{"compound": "orthorhombic RuNi3Cu4", "space_group": "Cmm2, #35", "system": "shear strain of +2.25% between the [010] and [100] directions", "method": "r2SCAN meta-GGA", "magnetic moment [Bohr magnetons per atom]": 0.4}
{"compound": "Fe2Sn", "space_group": "P-3m1", "method": "GGA-PBEsol", "magnetic moment [Bohr magnetons per atom]": 1.5}
{"compound": "cubic cesium nickel fluoride", "space_group": "Pm-3m, #221", "method": "LAK", "magnetic moment [Bohr magnetons per atom]": 0.0, "experiment": "CsNiF3 (phase not stated): saturation moment per atom = 0.12 μB (4.2 K, not the form ordering near 2.7 K)"}
{"compound": "Ta2Co3NiSi4", "space_group": "P-4m2", "method": "PBEsol+SOC", "magnetic moment [Bohr magnetons per atom]": 0.1}